First-principles data

Ir(111)-(2×2)-O (θ = 1/4, fcc sites), C atom (in C4H10AlO; bonded to 3 H and C; C-C 1.51 Å) of reacted AlMe2(OiPr) (split into C4H10AlO (on Ir and O) and CH3 (on O)), coverage 0.98 × 10¹⁴ cm⁻² by PBEsol ΔSCF on r2SCAN+rVV10 geometries (remark: its lab check passed, but had no case like this; other products may be lower) -> Fermi-referenced C 1s XPS binding energy calibrated to a single measured peak 283.92 eV
α-cristobalite SiO2(101) with 4.9 single silanols per nm², C atom (in a molecule with no bond to the surface; bonded to 4 C) of intact adsorbed tBuCOOH, coverage 0.61 per nm² by r2SCAN ΔSCF on r2SCAN+rVV10 geometries (remark: its lab check passed, but had no case like this) -> C 1s core-level binding energy (CLBE, from the surface's pre-adsorption vacuum level, aligned to one measured peak) 291.23 eV
gaseous thiophene, C atom (bonded to H, C and S; one of 2 alike), gas phase, single molecule by HSE06 ΔSCF on r2SCAN+rVV10 geometries -> binding energy Eb of the carbon 1s level with respect to the vacuum level on a scale anchored to one measured peak 290.78 eV, C 1s binding energy shift relative to C bonded to 4 H in gas-phase CH4 -0.06 eV
hydroxylated α-Al2O3(0001), with 15.3 bridging OH per nm², C atom (in C12H27HfO3; bonded to 3 H and C; one of 9 alike) of the adsorbed product of the step O-H* + Hf(OtBu)4 → O-Hf(OtBu)3* + tBuOH, coverage 0.73 per nm² by r2SCAN ΔSCF on r2SCAN+rVV10 geometries (remark: its lab check passed, but had no case like this; the product may have lower forms) -> C 1s core-level binding energy (CLBE, from the surface's pre-adsorption vacuum level, aligned to one measured peak) 288.71 eV
NiSi(010) (clean surface, Pnma indexing, b = shortest axis), C atom (bonded to 3 H and O) of intact adsorbed SiMe3(OMe), coverage 0.89 × 10¹⁴ cm⁻² by r2SCAN ΔSCF on r2SCAN+rVV10 geometries (remark: its lab check passed, but had no case like this; the thin slab distorts; the surface is metastable, as it has a lower form) -> Fermi-referenced C 1s XPS binding energy calibrated to a single measured peak 286.89 eV
RuAl(110) (clean surface), C atom (bonded to O, and to Ru of the surface) of intact adsorbed CO, coverage 1.00 × 10¹⁴ cm⁻² by PBEsol ΔSCF on r2SCAN+rVV10 geometries (remark: its lab check passed, but had no case like this) -> Fermi-referenced C 1s XPS binding energy calibrated to a single measured peak 285.69 eV
model of the nitrided SiO2–4H-SiC(11-20) interface, mean line of the regular C atoms inside the 4H-SiC in a stack by PBEsol ΔSCF on HSE06 geometries (remark: one small model of the interface) -> C 1s binding energy relative to the 4H-SiC valence band maximum, calibrated to one measured line 282.26 eV
NiAl(110) (clean surface), C atom (bonded to 2 C and N) of intact adsorbed aniline, coverage 1.08 × 10¹⁴ cm⁻² by r2SCAN ΔSCF on r2SCAN+rVV10 geometries (remark: its lab check passed, but had no case like this) -> Fermi-referenced C 1s XPS binding energy calibrated to a single measured peak 285.87 eV
clean Mo(110) surface, C atom (in CO; bonded to O, and to 3 Mo of the surface) of the adsorbed product of the step Ru(dmbd)(CO)3 → Ru(dmbd)(CO)2* + CO* (dmbd = 2,3-dimethylbutadiene), coverage 0.89 × 10¹⁴ cm⁻² by PBEsol ΔSCF on r2SCAN+rVV10 geometries (remark: its lab check passed, but had no case like this; the product may have lower forms) -> Fermi-referenced C 1s XPS binding energy calibrated to a single measured peak 284.72 eV
hydroxylated monoclinic HfO2(-111), with 2.3 terminal OH and 2.3 bridging OH per nm², C atom (bonded to 2 H, C and Si) of intact adsorbed Si(nPr)Cl3, coverage 0.76 per nm² by r2SCAN ΔSCF on r2SCAN+rVV10 geometries (remark: its lab check passed, but had no case like this; at best metastable, as a reacted form is lower) -> C 1s core-level binding energy (CLBE, from the surface's pre-adsorption vacuum level, aligned to one measured peak) 289.33 eV
clean W(110) surface, C atom (bonded to H, 2 C and Ru; C-C 1.42 to 1.47 Å, C-Ru 2.17 Å) of intact adsorbed Ru(EtCp)2, coverage 0.88 × 10¹⁴ cm⁻² by PBEsol ΔSCF on r2SCAN+rVV10 geometries (remark: its lab check passed, but had no case like this; partly dissociated, with a bond stretched by over 18%) -> Fermi-referenced C 1s XPS binding energy calibrated to a single measured peak 284.32 eV
gaseous (tert-butyl)tris(dimethylamido)tin (Sn(tBu)(NMe2)3), C atom (bonded to 3 H and C; one of 3 alike), isolated molecule by RPBE ΔSCF on r2SCAN+rVV10 geometries -> binding energy Eb of the carbon 1s level with respect to the vacuum level on a scale anchored to one measured peak 290.27 eV, C 1s binding energy shift relative to C bonded to 4 H in gas-phase CH4 -0.57 eV
clean Cu(111) surface, C atom (bonded to O and W, and to Cu of the surface; one of 2 alike) of intact adsorbed W(CO)6, coverage 1.14 × 10¹⁴ cm⁻² by r2SCAN ΔSCF on r2SCAN+rVV10 geometries (remark: its lab check passed, but had no case like this; at best metastable, as a reacted form is lower) -> Fermi-referenced C 1s XPS binding energy calibrated to a single measured peak 285.91 eV
hydroxylated wurtzite ZnO(0001), with 5.6 bridging OH per nm², C atom (in CH4InO; bonded to 3 H and In) of the adsorbed product of the step O-InMe2* + H2O → O-InMe(OH)* + CH4 (earlier: InMe3 binds at O-H and loses Me as CH4), coverage 0.92 per nm² by r2SCAN ΔSCF on r2SCAN+rVV10 geometries (remark: its lab check passed, but had no case like this; the slab has an unscreened polarization field; the slab's own field lowers the top's lines by roughly 0.2 eV against the substrate's; the product may have lower forms) -> C 1s core-level binding energy (CLBE, from the surface's pre-adsorption vacuum level, aligned to one measured peak) 287.69 eV
gaseous (benzene)(1,3-cyclohexadiene)ruthenium (Ru(C6H6)(chd)), C atom (bonded to H, 2 C and Ru; C-C 1.41 to 1.42 Å, C-Ru 2.24 Å; one of 6 alike), gas phase, single molecule by HSE06 ΔSCF on r2SCAN+rVV10 geometries (remark: its lab check passed, but lacked some of these elements) -> binding energy Eb of the carbon 1s level with respect to the vacuum level on a scale anchored to one measured peak 290.40 eV, C 1s binding energy shift relative to C bonded to 4 H in gas-phase CH4 -0.44 eV
clean Rh(111) surface, C atom (bonded to O and 2 C, and to Rh of the surface; C-O 1.36 Å, C-C 1.47 to 1.51 Å, C-surface Rh 2.16 Å) of intact adsorbed acetylacetone (enol), coverage 1.01 × 10¹⁴ cm⁻² by RPBE ΔSCF on r2SCAN+rVV10 geometries (remark: its lab check passed, but had no case like this) -> Fermi-referenced C 1s XPS binding energy calibrated to a single measured peak 285.17 eV